Simulation summary

Task: estimate the r2SCAN+rVV10 result for a surface Ru atom (bonded to 6 Al and 4 Ru, and to 3 C and Ru of the adsorbate; 0.4 Å above the adsorbate-free surface's top heavy atom) beside intact adsorbed Ru(EtCp)2 on clean RuAl(110) (surface coverage 1.00 nm⁻²) (remark: partly dissociated, with a bond stretched by over 18%; at best metastable, as a reacted form is lower).
Answer: shortest bond length Ru-Al 2.60 Å, longest bond length Ru-Al 2.87 Å, shortest bond length Ru-Ru 2.95 Å, longest bond length Ru-Ru 3.27 Å, shortest bond length Ru-C (to the adsorbate) 2.14 Å and longest bond length Ru-C (to the adsorbate) 2.35 Å